{"formula": "Al(100) without adsorbates", "case": "one impact of a neutral 50 eV Ar atom, 0° off normal, aimed 0.1 Å from the uppermost Al, initial line of flight 0.10 Å from top Al and 1.90 Å from Al at depth 2.1 Å, T_sub = 0 K", "xc": "r²SCAN molecular dynamics", "remark": "one trajectory, not a mean", "minimum projectile–Al distance along the trajectory [Å]": 1.34, "maximum recoil energy of any Al target atom [eV]": 40.87}